First-principles data

We ran r2SCAN+rVV10 on RuGaAl (space group P4/nmm) and found that its density ρ is 7.97 g cm⁻³, its cohesive energy is 5.05 eV per atom and its total density of states (TDOS) at E$_F$ is 0.063 per eV per atom.
When tetragonal PdSeCl (space group #131) is calculated with r2SCAN+rVV10, the density ρ is 5.49 g cm⁻³, the ΔE vs. competing phases is -41 meV atom⁻¹, the cohesive energy is 3.38 eV per atom and the total density of states (TDOS) at E$_F$ is 0.25 per eV per atom.